DFT results

Formula & System & Theory & Remark & Bond cleavage energy at 0 K [eV] \\
\hline
the gas-phase dissociation CoClBr2 → CoBr2 + Cl & - & r2SCAN-D4//ωB97X-D3(BJ) & not checked against measurements & 2.60 \\
cleavage of the GaBr–Br bond in gas-phase GaBr$_{2}$ & - & PBE0-D3(BJ)//ωB97X-D3(BJ) & not checked against measurements & 1.66 \\
gas-phase dissociation Zn(iPr)2 → Zn(iPr) + iPr & - & r2SCAN-D4//ωB97X-D3(BJ) & not checked against measurements & 2.25 \\
cleavage of the GaClI–I bond in gas-phase GaClI$_{2}$ & - & PBE0-D3(BJ)//ωB97X-D3(BJ) & not checked against measurements & 2.82 \\
gas-phase dissociation tBuCOOH → (CH3)3CCO + OH & parent molecule: pivalic acid & B2GP-PLYP-D3(BJ)//ωB97X-D3(BJ) & not checked against measurements & 4.52 \\
the gas-phase dissociation GaMe(OMe)2 → GaMe(OMe) + OCH3 & - & PBE0-D3(BJ)//ωB97X-D3(BJ) & not checked against measurements & 3.63 \\
gas-phase dissociation Zr(NHMe)(OMe)3 → Zr(OMe)3 + NHMe & - & PBE0-D3(BJ)//ωB97X-D3(BJ) & not checked against measurements & 3.73 \\
cleavage of the Fe(OH)–OH bond in gas-phase Fe(OH)$_{2}$ & - & ωB97M-V//ωB97X-D3(BJ) & not checked against measurements; a ground state's spin is unsure & 4.67 \\
the gas-phase dissociation 1-C4F8 → CF3CF2CFCF + F & parent molecule: octafluoro-1-butene & r2SCAN-D4//ωB97X-D3(BJ) & not checked against measurements & 5.30 \\
the gas-phase dissociation Fe(CO)4(SMe2) → Fe(CO)3(SMe2) + CO & - & r2SCAN-D4//ωB97X-D3(BJ) & not checked against measurements; the double hybrid and the other functionals disagree; a ground state's spin is unsure & 1.70 \\
gas-phase dissociation CuCp(C2H4) → CuCp + C2H4 & - & B2GP-PLYP-D3(BJ)//ωB97X-D3(BJ) & not checked against measurements & 1.89 \\
the gas-phase dissociation GeH2Br → GeH2 + Br & - & r2SCAN-D4//ωB97X-D3(BJ) & not checked against measurements & 2.74 \\